DFT results

formula, case, method, remark, IR band intensity per simulation cell (electric field along the surface normal) [km/mol]
MgO(111) hydroxylated to 13.1 bridging OH per nm², "band of the antisymmetric Mg-O stretch of O bonded to Hf and three Mg (one mode per cell) at the reacting site after the step O-H* + Hf(NMe2)4 → O-Hf(NMe2)3* + HNMe2, 0.9 nm² surface cell", GGA-PBEsol, "not checked against measurements; the product may have lower forms; less sure, as it couples to atoms that were held", 0.8
"SiO₂ (amorphous, surface OH: 4.1 nm⁻²)", "band of the symmetric C-H stretch of CH3 bonded to C (one mode per cell) at the reacting site after the step O-H* + O-Si(nPr)Cl2* → (O)2Si(nPr)Cl* + HCl (earlier: Si(nPr)Cl3 binds at O-H and loses Cl as HCl), 1.5 nm² surface cell", r²SCAN+rVV10, "not checked against measurements; one small patch, and a learned potential made the glass; the product may have lower forms", 8.4